Compound	Space group	Functional	Result
KLuMnS3	Cmcm	r2SCAN	electron mass parallel to the c-axis 2.1 m₀; electron effective mass m<sub>e</sub>* along the a direction 2.5 m₀; electron effective mass along the b axis 20 m₀
MnCuLiO<sub>4</sub>	Imma, no. 74	r²SCAN+U	electron effective mass along the b axis 0.73 m₀; electron mass parallel to the c-axis 0.75 m₀; electron effective mass m<sub>e</sub>* along the a direction 0.84 m₀